Computed values

Crystal & Symmetry & System & Theory & Result \\
\hline
rhombohedral NbS₂H & R3m, rhombohedral & - & vdW-DF & average volume per atom 16.3 A^3/atom \\
cubic Bi₃FeO & Pm-3m, cubic & in the Bi₃GaO lattice & TPSS & magnetic moment per atom 0.49 μB/atom \\